{"formula": "ScPd3(100) (Pm-3m) on Co2Al9(001) (P21/c)", "xc": "r2SCAN+rVV10", "ideal work of separation (W_sep) [J m⁻²]": 5.12, "smallest cross-interface atomic separation [angstrom]": 2.49, "contact potential difference [eV]": 0.62}
{"formula": "Hf5Ge3 deposited on 4H-SiC(0001)", "xc": "r2SCAN with HSE06 band edges", "remark": "this method failed its lab check", "n-type Schottky barrier [eV]": 0.92, "p-type Schottky barrier [eV]": 2.21}
{"formula": "Ru(0001) on BaWO4(001) (scheelite structure)", "xc": "r2SCAN+rVV10", "interfacial spacing d [angstrom]": 1.67}
{"formula": "Bi(0001) (R-3m) deposited on In6WO12(0001) (R-3)", "xc": "r2SCAN+rVV10 with HSE06 band edges", "remark": "this method failed a lab check: a barrier's change between two metals on one substrate", "n-type Schottky barrier [eV]": 0.41, "p-type Schottky barrier [eV]": 3.31}